{"compound": "amorphous HfO2 with 6.7 F per nm²", "system": "reaction HfCl4 → HfCl3* + Cl*, 1.19 nm² cell", "method": "r2SCAN+rVV10", "remark": "an unconfirmed saddle; one patch of a glass that a learned potential made; the saddle may be that of another motion; the slab has a lower form", "dTS(Hf–F) of the bond formed in the reaction [Å]": 2.10, "dTS(Cl–Hf) of the bond formed in the reaction [Å]": 2.73, "Hf–Cl separation at the saddle point for the bond that breaks [Å]": 2.63, "TS imaginary frequency (lower bound) [cm⁻¹]": 23}
{"compound": "bare Mo(110) surface", "system": "reaction C2H5O* → C2H4 + OH* at a full inhibitor layer of ethanol (bound by EtOH → C2H5O* + ½ H2; 5.9 per nm²), 1.54 nm² cell", "method": "transition-state theory on r2SCAN+rVV10", "remark": "this method missed its lab check on layers' densities and losses; the loss may only thin the layer; the reference surface relaxed to a lower form; with estimated vibrations", "log10 of the site-normalised net rate (s⁻¹) at 150 °C, parallel reactions not considered": -7.4, "log10 of the site-normalised net rate (s⁻¹) at 250 °C, parallel reactions not considered": -3.1, "log10 of the site-normalised net rate (s⁻¹) at 350 °C, parallel reactions not considered": -0.3, "log10 of the site-normalised net rate (s⁻¹) at 450 °C, parallel reactions not considered": 1.6}
{"compound": "bare Ru(10-10) surface", "system": "reaction MoO2Cl2 → MoO2Cl* + Cl* at a full inhibitor layer of (dimethylamino)trimethylsilane (bound by SiMe3(NMe2) → SiC5H14N* + ½ H2; 2.2 per nm²), less one molecule per cell,, 0.92 nm² cell, gas at 10 Pa", "method": "transition-state theory on r2SCAN+rVV10", "remark": "not checked against measurements; its electronic state is in doubt; r2SCAN+rVV10's magnetism here may be an artefact; the product can fall back, so it assumes a further step that takes 1 s; with estimated vibrations", "log10 of the site-normalised net rate (s⁻¹) at 250 °C, parallel reactions not considered": 4.1, "log10 of the site-normalised net rate (s⁻¹) at 400 °C, parallel reactions not considered": 3.6, "log10 of the site-normalised net rate (s⁻¹) at 550 °C, parallel reactions not considered": 3.0}
{"compound": "a-Al2O3 (7.2 OH/nm²)", "system": "reaction SiH3Cl → SiH3* + Cl* (with one of the surface's OH pulled off it and onto the Si in the product's settled form, so that the unit has no bond to the surface), 1.11 nm² cell, gas at 10 Pa", "method": "transition-state theory on HSE06-D3(BJ)//r2SCAN+rVV10", "remark": "r2SCAN+rVV10 missed its lab check on sticking probabilities; a lower path may exist; includes a surface proton's move; one patch of a glass that a learned potential made; the slab has a lower form; with estimated vibrations", "decadic logarithm of the rate coefficient in s⁻¹ for reaction out of the adsorbed state at 250 °C": 0.1}
{"compound": "bare TiN(100)", "system": "reaction [C6H5O3P]H* + Ru(EtCp)2 → [C6H5O3P]Ru(EtCp)* + EtCpH (Ru(EtCp)2 = bis(ethylcyclopentadienyl)ruthenium) at a full inhibitor layer of phenylphosphonic acid (bound by PhPO3H2 → PC6H6O3* + ½ H2; 4.5 per nm²), less one molecule per cell,, 1.78 nm² cell", "method": "optB88-vdW//r2SCAN+rVV10", "remark": "not checked against measurements", "reaction energy from the separated reactants to the adsorbed products [eV]": 1.65, "ΔE, separated reactants → separated products [eV]": 2.36}
{"compound": "SiOCH model surface of methylated a-SiO2 (2.8 Si-CH3/nm², 1.4 OH/nm²)", "system": "reaction O-H* + AlH3(NMe3) → O-AlH2(NMe3)* + H2 (AlH3(NMe3) = trihydrido(trimethylamine)aluminium) at a full inhibitor layer of (dimethylamino)trimethylsilane (bound by SiMe3(NMe2) + H* → SiC3H9* + C2H7N; 0.7 per nm²), 1.45 nm² cell", "method": "r2SCAN+rVV10", "remark": "one patch of a glass that a learned potential made; the slab may have a lower form", "reacting H···H separation at the saddle point [Å]": 1.03, "dTS(Al–O), reacting atoms [Å]": 2.03, "dTS(O–H), reacting atoms [Å]": 1.21, "dTS(Al–H), reacting atoms [Å]": 1.77}
{"compound": "bare Cu(110)", "system": "reaction C5H14NSi* → CH2* + C4H12NSi* at a full inhibitor layer of (dimethylamino)trimethylsilane (bound by SiMe3(NMe2) → SiC5H14N* + ½ H2; 1.9 per nm²), 1.08 nm² cell", "method": "transition-state theory on optB88-vdW//r2SCAN+rVV10", "remark": "r2SCAN+rVV10 missed its lab check on layers' densities and losses; the products may lie far above their lowest places; the saddle may be that of another motion; with estimated vibrations", "log10 of the back-reaction rate constant in s⁻¹ at 250 °C": 11.6}
{"compound": "bare W(110) surface", "system": "tetrakis(dimethylamido)hafnium adsorbed on a full inhibitor layer of phenylphosphonic acid (bound by PhPO3H2 → PC6H6O3* + ½ H2; 2.0 per nm²), less one molecule per cell,, 1.48 nm² cell", "method": "rev-vdW-DF2//r2SCAN+rVV10", "remark": "not checked against measurements", "molecular E_ads, negative for exothermic adsorption [eV]": -1.98}
{"compound": "bare Ge(100) in the p(2×2) buckled-dimer reconstruction", "system": "reaction Si3H8 → Si2H5* + SiH3*, 1.28 nm² cell, gas at 10 Pa", "method": "transition-state theory on HSE06-D3(BJ)//r2SCAN+rVV10", "remark": "r2SCAN+rVV10 missed its lab check on sticking probabilities; a lower path may exist; with estimated vibrations", "decadic logarithm of the rate coefficient in s⁻¹ for reaction out of the adsorbed state at 250 °C": 3.5}
{"compound": "Cl-capped silicon (100)-(2×1) surface, one Cl on each atom of the dimers", "system": "reaction Hf(NEtMe)4 → Hf(NEtMe)3* + NEtMe* (opening one of the surface's Si-Si bonds; Hf(NEtMe)4 = tetrakis(ethylmethylamido)hafnium), 1.18 nm² cell", "method": "HSE06-D3(BJ)//r2SCAN+rVV10", "remark": "r2SCAN+rVV10 missed its lab check on barriers; a higher saddle may lie on the way; a lower path may exist; crowded by its periodic images", "ETS − E(separated reactants) [eV]": 2.30}
{"compound": "bare Pt(111) surface", "system": "tricarbonyl(trimethylenemethane)ruthenium adsorbed on a full inhibitor layer of acetic acid (bound by AcOH → C2H3O2* + ½ H2; 7.2 per nm²), less one molecule per cell,, 1.67 nm² cell", "method": "optB88-vdW//r2SCAN+rVV10", "remark": "not checked against measurements", "molecular E_ads, negative for exothermic adsorption [eV]": -0.68}
{"compound": "H-covered Co(0001) (1 ML, fcc sites)", "system": "bis(ethylcyclopentadienyl)ruthenium adsorbed, 0.84 nm² cell, gas at 10 Pa", "method": "transition-state theory on optB88-vdW//r2SCAN+rVV10", "remark": "not checked against measurements; another reaction may be faster; crowded by its periodic images", "log10 of the equilibrium fractional coverage by the intact molecule at 250 °C, ignoring reactions": -2.4}
{"compound": "non-crystalline RuO2 skin on Ru(0001) carrying 3.8 OH groups per nm² (native oxide of ruthenium, modelled)", "system": "reaction CoCp2 → C10H9Co* + H* (by C-H scission, and then H2O leaves to the gas, taking the surface's OH with it; CoCp2 = bis(cyclopentadienyl)cobalt), 1.57 nm² cell", "method": "RPBE//r2SCAN+rVV10", "remark": "not checked against measurements; its electronic state is in doubt; one patch of a glass that a learned potential made", "reaction energy from the separated reactants to the adsorbed products [eV]": 0.70, "ΔE, separated reactants → separated products [eV]": 0.51, "ΔE_des (gaseous product) [eV]": -0.18}